First-principles data

a single Cr adatom at an A step (with a square microfacet) of Pd(111) by r²SCAN+rVV10 (remark: the slab's magnetism may be an artefact) → energy at the lower step edge relative to the terrace -0.874 eV
lone Pt adatom at a square-microfaceted A step on Ru(0001) by RPBE → energy at the lower step edge relative to the terrace -0.976 eV
one adsorbed tantalum atom at a step with a triangular microfacet (B type) on the (111) surface of rhodium by r²SCAN+rVV10 (remark: the adatom is metastable, as it's lower once it enters or rearranges the surface; the slab's magnetism may be an artefact) → energy at the lower step edge relative to the terrace -1.007 eV
lone Co adatom at a square-microfaceted A step on Re(0001) by RPBE (remark: functionals disagree on its spin) → energy at the lower step edge relative to the terrace -0.823 eV
a single Sb adatom at a close-packed step of Au(100) by r²SCAN+rVV10 → energy at the lower step edge relative to the terrace 0.095 eV
single Cu adatom at a close-packed step on vicinal V(110) by r²SCAN+rVV10 (remark: the program warned about an electronic state) → energy at the lower step edge relative to the terrace -0.225 eV
one adsorbed gold atom at a step with a triangular microfacet (B type) on the (111) surface of aluminum by RPBE → energy at the lower step edge relative to the terrace -0.642 eV
one adsorbed cobalt atom at a step with a triangular microfacet (B type) on the (0001) surface of osmium by DFT-PBEsol → energy at the lower step edge relative to the terrace -0.538 eV